Calculated properties

crystal; symmetry; case; theory; summed spin population Σρ(In) [electrons]; summed spin population Σρ(Mg) [electrons]; summed spin population Σρ(Mo) [electrons]; summed spin population Σρ(O) [electrons]
bixbyite indium sesquioxide; Ia-3, no. 206; magnesium dopant on an indium site adjacent to a molybdenum dopant on an indium site, charge +1, spin 1/2, on the In site with 6 O at a mean 2.18 Å and the In site with 6 O at a mean 2.19 Å, about C1 symmetry; PBEsol on HSE06 geometries; 0.09; 0.00; 0.65; 0.26